Computed values

* bare Ti(0001), O atom (in O2Ru; bonded to Ru, and to 3 Ti of the surface; one of 2 alike) of reacted RuO4 (split into ORu (on Ti) and 3 × O (on Ti)), coverage 0.84 per nm²: PBEsol ΔSCF on r²SCAN+rVV10 geometries (remark: not checked against measurements; other products may be lower) core-level O 1s binding-energy shift (relative to O bonded to Ru in gaseous RuO4, after adding the adsorbate-free surface's work function) -3.92 eV
* α-Ga2O3 (space group R-3c), As on O's site, charge +5, As relaxed off the site, like an interstitial beside a vacancy: HSE06 (partly with r²SCAN force constants) + T-matrix (remark: not checked against measurements; the defect's scattering is probably a little low; a charged defect's resonance can depend on the cell's size; rough, as a distortion around the defect is nearly unstable) lowest resonant phonon-scattering frequency (sharp or broad, from the scattering phase shifts) 1.5 THz
* amorphous oxide of In and Zn in the atomic ratio 1:5, O atom (bonded to 4 Zn; 1.89 Å from the defect) at an O vacancy (charge +2; the missing O was bonded to 4 Zn; nearest metals Zn at 1.7 Å, Zn at 2.4 Å, Zn at 2.7 Å, Zn at 2.9 Å and In at 3.1 Å): r2SCAN (remark: not checked against measurements; a learned potential made the glass; includes a lasting rearrangement of the glass; without the cell's charged background, about 0.2 eV higher per unit of positive charge; with the core hole its sign may differ) initial-state O 1s binding-energy shift (relative to its element's mean in the defect-free film) -0.11 eV, initial-state O 1s binding-energy shift (relative to the same atom without the defect) 0.01 eV
* a 4-layer stack of GaSe in AbbA CaaC AbbA BaaB stacking, sites lettered from the bottom, anions in capitals: LDA (remark: not checked against measurements) lattice constant (fixed at the lone layer's) 3.706 Å, electrostatic potential step (vacuum above minus below) -0.3 mV, out-of-plane 2D polarization (positive upward) -0.003 pC/m
* (0001)-oriented β-Si3N4 with surface concentrations of 6.0 × 10¹⁴ OH/cm² and 6.0 × 10¹⁴ NH/cm², Cl atom (bonded to Al; accepting an H bond from N, accepting 2 H bonds from O) of intact adsorbed AlMe2Cl, θ = 0.67 nm⁻²: r²SCAN+rVV10 (remark: the surface is metastable, as it has a lower form; a bond of the surface opens) bond length Cl-Al 2.27 Å, hydrogen-bond length from H to its acceptor (accepted from N) 2.52 Å, shortest hydrogen-bond length from H to its acceptor (accepted from O) 2.28 Å, height above the adsorbate-free surface's top heavy atom 1.9 Å
* amorphous oxide of Ga and Zn in the atomic ratio 1:2, O atom (bonded to 1 Ga and 2 Zn; 2.84 Å from the defect) at an O vacancy holding one H (charge +1; as H on metal; the missing O was bonded to 1 Ga and 3 Zn; nearest metals Zn at 1.7 Å, Zn at 2.3 Å, Zn at 2.5 Å, Zn at 2.6 Å and Ga at 3.3 Å): r2SCAN (remark: not checked against measurements; a learned potential made the glass; includes a lasting rearrangement of the glass; without the cell's charged background, about 0.2 eV higher per unit of positive charge; with the core hole its sign may differ) initial-state O 1s binding-energy shift (relative to its element's mean in the defect-free film) -0.08 eV, initial-state O 1s binding-energy shift (relative to the same atom without the defect) 0.18 eV
* AlN(10-10), with one NH2 on each top Al and one H on each top N, surface N atom (bonded to 2 H and Al, and to Ti of the adsorbate; 0.1 Å above the adsorbate-free surface's top heavy atom) beside the adsorbed product of the step N-H* + TiCl4 → N-TiCl3* + HCl, coverage 1.08 per nm²: HSE06 ΔSCF on r²SCAN+rVV10 geometries (remark: its lab check passed, but had no case like this; the product may have lower forms) core-level N 1s binding energy (from the vacuum level of the adsorbate-free surface, calibrated to one measured line) 402.41 eV, core-level N 1s binding-energy shift (relative to the substrate's own line) 1.47 eV
* bare Pt(111), C atom (in C2H6In; bonded to 3 H and In; one of 2 alike) of the adsorbed product of the step InMe3 → InMe2* + Me*, coverage 0.94 per nm²: RPBE ΔSCF on r²SCAN+rVV10 geometries (remark: its lab check passed, but had no case like this; the program warned about the relaxation's electronic state; the product may have lower forms) core-level C 1s binding energy (from the Fermi level, calibrated to one measured line) 282.60 eV
* single H substituting for one O in amorphous In–W oxide of composition In:W = 5:1: r2SCAN (remark: a learned potential made the glass; not checked against measurements; the RPA puts such levels lower in energy; single trapped electrons weren't searched, and may be lower in hybrids; some of its traps are shallow in r2SCAN, and may ionise in a larger cell) standard deviation over sites of the transition level (+1/-1) 0.21 eV, standard deviation over sites of the transition level (+1/-1, after any downhill hop at each charge) 0.23 eV
* pre-reaction complex of the gas-phase ligand exchange RuCl2(CO)3 + SiH3N(CH3)2 → Ru(N(CH3)2)Cl(CO)3 + SiH3Cl, in the singlet electronic state: ωB97X-D3(BJ) Si-Cl distance (bond that the reaction forms) 2.98 Å, Si-Cl Mayer bond order (bond that the reaction forms) 0.14
* amorphous SiO2 with a surface OH density of 4.1 nm⁻², band of the antisymmetric C-H stretch of CH3 bonded to C (2 modes per cell) at the reacting site before the step O-H* + O-Si(nPr)Cl2* → (O)2Si(nPr)Cl* + HCl (earlier: Si(nPr)Cl3 binds at O-H and loses Cl as HCl), computational cell 1.5 nm² in area: r²SCAN+rVV10 (remark: not checked against measurements; one small patch, and a learned potential made the glass) infrared intensity (per cell, field normal to the surface) 9.7 km/mol
* baddeleyite-type hafnium(IV) oxide, Cu–N complex (Cu_i–N_O), charge 0, on the O site with 4 Hf at 2.14 to 2.25 Å, atom: Hf with 6 O at 2.08 to 2.33 Å, 1 N at 2.17 Å and 1 Cu at 2.56 Å, 2.2 Å from the defect: PBEsol ΔSCF on r²SCAN geometries (remark: such values missed their lab check, which had only other elements; the frozen core may make Hf's shifts 10 to 20% too large) core-level Hf 4f binding-energy shift (relative to the perfect crystal) -0.49 eV
* ruthenium monoaluminide (RuAl) (space group Pm-3m), pair of nitrogen interstitials, CsCl-type structure, 108-site supercell, separation 3.02 Å, 2 shared host neighbours, each N with 2 Al and 4 Ru neighbours: r2SCAN (remark: not checked against measurements) binding energy (positive if they attract) -0.195 eV
* K substituting for Pd in amorphous Pd80Si20, average over sites: r2SCAN (remark: a learned potential made the glass) Bader charge of K 0.65 e, Bader volume of K 14.1 Å³, magnetic moment of K 0 μB, distance from K to its nearest atom 2.80 Å
* SiO2 film on (11-20)-oriented 4H-SiC, O atom (bonded to 1 C at 1.42 Å and 1 Si at 1.68 Å with an angle of 116°; 1.4 Å from the defect's centre; 0.4 Å into the amorphous SiO2 from the interface) at a Si vacancy (charge +1; spin moment 1 μB; 0.7 Å into the 4H-SiC from the interface) in a stack: r²SCAN ΔSCF on HSE06 geometries (remark: atoms' shifts narrowly missed their lab check; one small model of the interface; the mean of any spin-split line; includes a wider rearrangement of the stack; atoms move off their sites) core-level O 1s binding-energy shift (relative to the same atom without the defect) 0.81 eV
* amorphous oxide of Ga and Zn in the atomic ratio 1:1, Ga atom (neighbours O at 1.80, 1.91, 1.98, 2.03 and 2.09 Å; nearest metal Ga at 2.99 Å; 2.48 Å from the defect) at interstitial H (charge +1; as a hydroxyl; nearest metals Zn at 2.5 Å, Ga at 2.5 Å, Zn at 2.5 Å, Zn at 2.6 Å and Ga at 2.8 Å): LAK ΔSCF on r²SCAN geometries (remark: not checked against measurements; a learned potential made the glass; includes a lasting rearrangement of the glass; without the cell's charged background, about 0.2 eV higher per unit of positive charge) core-level Ga 2p binding-energy shift (relative to its element's mean in the defect-free film) 0.42 eV
* reaction MoO2(OH)-OMoO2OH + HO2⁻ (aq, Mo-O cleavage, anion O-O bond kept, MoO3 cluster model), 3 additional explicit waters, etchant concentration 1 mol/L, via initial coordination of the entering group to the metal: LC-ωPBE-D3(BJ)/SMD//B3LYP-D4 (remark: this method missed its lab check; the metal has fewer neighbors than in many solids, so may react far more easily than its film; the metal may hold too few waters; ωB97M-V's barriers on metals are below measured ones; forms with a further bridge, which can be much lower, were left out) Gibbs energy barrier at 25 °C (largest rise from the reactants or any minimum reached first) 55.5 kJ/mol, log10 of the Eyring rate per bond in s⁻¹ (25 °C, 1 mol/L of etchant) 3.1
* magnesium aluminium oxide spinel, S replacing O (S_O): r²SCAN with HSE06 band edges (remark: the host's gap may be too narrow) transition level above valence band (+2/+1) 1.36 eV, transition level below conduction band (+2/+1) 5.82 eV, transition level above valence band (+1/0) 1.74 eV, transition level below conduction band (+1/0) 5.44 eV
* wurtzite GaN with Mg on 16.7% of the cation sites and Ta on 8.33% of the cation sites, stress-free, one quasi-random Ga36Mg8Ta4N48 cell, uniform polarization reversal through the layered hexagonal structure: PBEsol (remark: not checked against measurements) switching barrier 300.5 meV per formula unit, energy of the reversed state relative to the start, with the dopants left in place 4.4 meV per formula unit, spontaneous polarization (half the charge switched along c) 128.6 μC/cm²
* gaseous MgCp(CF3), name: (cyclopentadienyl)(trifluoromethyl)magnesium: ωB97X-D3(BJ) shortest Mg-C distance (center to ligand) 2.135 Å, longest Mg-C distance (center to ligand) 2.293 Å, C-Mg-Cp angle 180 degrees
* 4H-SiC (space group P63mc), Be on Si's site next to Sc on Si's site, 4H polytype, charge -1, on the Si site with 4 C at 1.88 to 1.89 Å, atom: C with 1 Be at 1.77 Å, 2 Si at 1.87 to 1.88 Å and 1 Sc at 2.21 Å, 1.8 Å from the defect: r2SCAN (remark: HSE06 may give another structure) Bader charge of C (ground state) -2.17 e, change in the Bader charge of C (from the perfect crystal) 0.56 e
* gas-phase oxidative addition Rh(hfac)(CO)2 + N2H4 → Rh(hfac)(NH2)2(CO)2, hfac: hexafluoroacetylacetonate: transition-state theory with Eckart tunneling on PW6B95-D3(BJ)//ωB97X-D3(BJ) (remark: the same calculation in ωB97M-V missed its lab check on rates; spin-contaminated; may be far slower at low pressure) log10 of the rate constant in cm³ molecule⁻¹ s⁻¹ (100 °C, high-pressure limit) -40.8, log10 of the rate constant in cm³ molecule⁻¹ s⁻¹ (200 °C, high-pressure limit) -35.2, log10 of the rate constant in cm³ molecule⁻¹ s⁻¹ (300 °C, high-pressure limit) -31.4, log10 of the rate constant in cm³ molecule⁻¹ s⁻¹ (400 °C, high-pressure limit) -28.8
* diamond (carbon), substitutional Tc (Tc_C), charge 0, spin 1/2, about D2d symmetry, nucleus: Tc with 12 C at 1.83 to 2.59 Å, part of the defect and with the most spin: PBEsol on HSE06 geometries (remark: not checked against measurements) quadrupole coupling eQVzz/h of ⁹⁹Tc -44.5 MHz
* gaseous GeCl2(CO), name: carbonyldichlorogermanium: binary-encounter-Bethe (BEB) theory on G0W0 levels//ωB97X-D3(BJ) (remark: this method missed its lab check) peak total electron-impact ionization cross section 13.4 Å²